DFT results

Within r2SCAN ΔSCF on r2SCAN+rVV10 geometries, a Cl atom (in Cl3Ta; bonded to Ta) of reacted TaCl5 (split into Cl3Ta (on Mo) and 2 × Cl (on Mo)) on bare Mo(110) (coverage 0.89 per nm²) (remark: not checked against measurements; other products may be lower) is found to have an initial-state part of the Cl 2p3/2 shift (relative to Cl bonded to Ta in gaseous TaCl5, a mean over 5 such atoms, after adding the adsorbate-free surface's work function) of -0.62 eV.